Within r2SCAN+D3(BJ)-ATM, K4RbCsTe2H2 (#139) ([110] axis strained uniaxially by -4.5%) (remark: without LO-TO splitting) is found to have a highest-frequency Γ mode without LO–TO splitting of 890 1/cm.